{"compound": "Ta6Nb5V3B8C8", "space_group": "Cm, monoclinic", "method": "r²SCAN", "formation energy [eV per atom]": -0.77}
{"compound": "Sr3AlSb3", "space_group": "Cmce, orthorhombic", "method": "r2SCAN+rVV10", "formation energy [eV per atom]": -1.08}